{"compound": "tetragonal Y₅PtZn₄(1 1 0)", "space_group": "P4/mmm", "system": "film thickness 7.5 Å", "method": "PBEsol", "work function [eV]": 3.6}
{"compound": "SnH2F2", "space_group": "P21", "system": "In substituting for Sn, 1 in 6", "method": "DD-RSH-CAM", "remark": "doubtful", "calculated largest spacing between adjacent energy levels near the Fermi level [eV]": 3.397}
{"compound": "hexagonal Fe₂Ga₂S₅", "space_group": "P6₃/mmc", "system": "two-dimensional (2D) nanosheet, 1L", "method": "r²SCAN+SOC", "remark": "not the ground state", "work function [eV]": 4.2}
{"compound": "MgPd2Cu", "system": "(110) film, about 11 Å thick, with Mn for the outermost Cu", "method": "vdW-DF", "total magnetic moment per atom [μ_B/atom]": 0.4}
{"compound": "orthorhombic In₃As₂Sb", "space_group": "Pmm2", "system": "Sb_In⁰ (site 3 of 4), 24-atom simulation cell", "method": "HSE06", "calculated HOMO-LUMO gap [eV]": 0.000}
{"compound": "tetragonal Cs₂NaErF₆", "space_group": "I4/mmm", "method": "r2SCAN", "remark": "not the ground state", "maximum atom-resolved spin moment [μ_B]": 2.919}
{"compound": "W", "space_group": "Im-3m", "method": "PBEsol+U", "remark": "doubtful", "density of electronic states g(E) within roughly 0.4 eV on either side of the Fermi level [states/eV per atom]": 0.534}
{"compound": "tetragonal SrRhCoAs₂", "space_group": "I4̄m2", "method": "r2SCAN", "density of electronic states g(E) within roughly 0.2 eV on either side of the Fermi level [states/eV per atom]": 0.692}
{"compound": "InSb2AlAs4", "space_group": "I-4", "method": "r2SCAN", "density of electronic states g(E) within roughly 0.4 eV on either side of the Fermi level [states/eV per atom]": 0.391}
{"compound": "Hf3Zr3C4N2", "space_group": "P-3m1", "system": "S substituting for N, 1 in 6", "method": "r2SCAN", "density of electronic states g(E) within roughly 0.4 eV on either side of the Fermi level [states/eV per atom]": 0.181}
{"compound": "monoclinic SrLa₂Ag₂Al₇", "space_group": "C2/m", "system": "In_Ag, 1-in-6 replacement", "method": "r²SCAN+SOC", "remark": "doubtful: it includes the strain energy of another functional's geometry", "energy of substitution [eV]": 0.2}
{"compound": "orthorhombic MnPd₂Au₃Ni₆", "space_group": "Pmm2", "method": "MACE-MPA-0 (machine-learned potential)", "polycrystalline shear wave velocity [km s⁻¹]": 1.598, "Debye temperature Θ_D from the average sound velocity [K]": 224.4}
{"compound": "monoclinic SrCuBiS₃(0 0 1)", "space_group": "P2₁/m", "system": "film thickness 8.4 Å", "method": "HSE06", "electron affinity χ [eV]": 2.8}
{"compound": "SrRh6SiAs3", "space_group": "P-6m2", "system": "neutral As vacancy, 33-atom cell", "method": "HSE06", "density of electronic states g(E) within roughly 0.4 eV on either side of the Fermi level [states/eV per atom]": 0.331}
{"compound": "Ba2Sr2P2O", "space_group": "I4/mmm", "method": "SevenNet-l3i5 (machine-learned potential)", "elastic stiffness constant C44 [GPa]": 13.13, "Poisson's ratio (Voigt–Reuss–Hill average)": 0.285, "longitudinal acoustic velocity (polycrystalline average) [km s⁻¹]": 4.168, "polycrystalline shear wave velocity [km s⁻¹]": 2.284, "Debye temperature Θ_D from the average sound velocity [K]": 247.4}
{"compound": "hexagonal Hf₅NiSb₃", "space_group": "P6₃/mcm", "system": "Nᵢ⁰, 36-atom simulation cell", "method": "MS1", "density of electronic states g(E) within roughly 0.4 eV on either side of the Fermi level [states/eV per atom]": 0.551}